Computed values

r²SCAN gives HfTaSb2 in P21 an average bond length from Hf to its 13 closest atoms of 3.155 angstrom and an average bond length from Ta to its 13 closest atoms of 3.147 angstrom.